First-principles data

α-cristobalite SiO2 (101) with silanol number αOH = 4.9 nm⁻² (single silanols), C atom (in C2H8AlHfO3; bonded to 3 H and Al; one of 2 alike) of the adsorbed product of the step Hf-O-H* + AlMe3 → Hf-O-AlMe2* + CH4 (earlier: HfCl4 binds at O-H and loses Cl as HCl, then H2O replaces the grafted group's Cl with OH, releasing HCl (three times)), coverage 0.61 × 10¹⁴ cm⁻²
functional: r2SCAN+rVV10
remark: the product may have lower forms
C-H bond distance: 1.09 angstrom
C-Al bond distance: 1.95 angstrom
vertical distance above the highest heavy atom of the adsorbate-free surface: 4.4 angstrom

Si(100)-(2×1), with one OH and one H on each dimer, and every OH on the same side of the row, C atom (in C4H8O; bonded to H, O and C, and to Si of the surface) of reacted butanal (inserted into a surface Si-Si bond), coverage 0.85 per nm²
functional: r2SCAN+rVV10
remark: other products may be lower
C-H bond distance: 1.10 angstrom
C-O bond distance: 1.43 angstrom
d(C–C): 1.52 angstrom
adsorbate–surface C–Si bond length: 1.92 angstrom
vertical distance above the highest heavy atom of the adsorbate-free surface: -0.1 angstrom

adsorbate-free β-Si3N4(0001), C atom (in C5H7O2; bonded to 3 H and C; one of 2 alike) of reacted acetylacetone (enol) (split into C5H7O2 (on N and Si) and H (on N)), coverage 0.67 × 10¹⁴ cm⁻²
functional: r2SCAN+rVV10
remark: the surface is metastable, as it has a lower form; other products may be lower
C-H bond distance: 1.09 angstrom
d(C–C): 1.52 angstrom
vertical distance above the highest heavy atom of the adsorbate-free surface: 2.1 angstrom

surface-hydroxylated m-HfO2(-111) (2.3 OH_t and 2.3 OH_br per nm²), C atom (in C3H9Si; bonded to 3 H and Si; one of 3 alike) of the adsorbed product of the step O-H* + SiMe3Cl → O-SiMe3* + HCl, coverage 0.76 × 10¹⁴ cm⁻²
functional: r2SCAN+rVV10
remark: the product may have lower forms
C-H bond distance: 1.09 angstrom
C-Si bond distance: 1.86 angstrom
vertical distance above the highest heavy atom of the adsorbate-free surface: 2.8 angstrom

bare amorphous InGaZnO4, C atom (in C2H5S; bonded to 3 H and C) of reacted EtSH (split into C2H5S (on Zn) and H (on O)), coverage 0.86 per nm²
functional: r2SCAN+rVV10
remark: one small patch, and a learned potential made the glass; other products may be lower
C-H bond distance: 1.09 angstrom
d(C–C): 1.51 angstrom
vertical distance above the highest heavy atom of the adsorbate-free surface: 1.1 angstrom

bare Mo(110), C atom (in C2H6Al; bonded to 3 H and Al) of reacted AlMe2Cl (split into C2H6Al (on Mo) and Cl (on Mo)), coverage 0.89 per nm²
functional: r2SCAN+rVV10
remark: other products may be lower
C-H bond distance: 1.09 angstrom
C-Al bond distance: 1.96 angstrom
vertical distance above the highest heavy atom of the adsorbate-free surface: 3.9 angstrom

bare monoclinic ZrO2(-111), C atom (bonded to 2 H, N and C; one of 3 alike) of intact adsorbed Hf(NEtMe)4, coverage 0.75 per nm²
functional: r2SCAN+rVV10
C-H bond distance: 1.10 angstrom
C-N bond distance: 1.46 angstrom
d(C–C): 1.53 angstrom
vertical distance above the highest heavy atom of the adsorbate-free surface: 4.0 angstrom

bare C54-TiSi2(001), C atom (bonded to 3 H and Ga) of intact adsorbed GaMe3, coverage 0.64 per nm²
functional: r2SCAN+rVV10
remark: the thin slab distorts; the surface is metastable, as it has a lower form; at best metastable, as a reacted form is lower
C-H bond distance: 1.09 angstrom
C-Ga bond distance: 1.99 angstrom
vertical distance above the highest heavy atom of the adsorbate-free surface: 3.2 angstrom

bare Ru(0001), C atom (bonded to 3 H, and to 3 Ru of the surface) of intact adsorbed CH3, coverage 0.99 per nm²
functional: r2SCAN+rVV10
C-H bond distance: 1.12 angstrom
shortest C–Ru bond length to the surface: 2.28 angstrom
maximum bond length r_max(C–Ru_surf): 2.29 angstrom
vertical distance above the highest heavy atom of the adsorbate-free surface: 1.7 angstrom

gaseous N,N'-diisopropyl-N'',N''-dimethylguanidine (Hguan), C atom (bonded to H, N and 2 C; C-N 1.47 Å, C-C 1.52 to 1.53 Å), isolated gas-phase molecule
functional: r2SCAN+rVV10
C-H bond distance: 1.09 angstrom

pristine CoSi2(111) terminated by a complete Si–Co–Si triple layer, C atom (in CH3Zn; bonded to 3 H and Zn) of reacted ZnMe2 (split into CH3Zn (on Co) and CH3 (on Si)), coverage 0.91 × 10¹⁴ cm⁻²
functional: r2SCAN+rVV10
remark: other products may be lower
C-H bond distance: 1.09 angstrom
C-Zn bond distance: 1.93 angstrom
vertical distance above the highest heavy atom of the adsorbate-free surface: 3.7 angstrom

adsorbate-free Ir(111), C atom (bonded to H, 2 C and Pt) of intact adsorbed Pt(MeCp)Me3, coverage 0.98 × 10¹⁴ cm⁻²
functional: r2SCAN+rVV10
C-H bond distance: 1.08 angstrom
lower end of the C–C bond-length range: 1.40 angstrom
maximum bond distance r_max(C–C): 1.48 angstrom
C-Pt bond distance: 2.38 angstrom
vertical distance above the highest heavy atom of the adsorbate-free surface: 2.9 angstrom